Task: estimate the HSEsol result for the (010) SrVO3 surface in P2_1/m, no. 11 (slab thickness = 7.9 Å).
Answer: CBM depth below vacuum 1.69 eV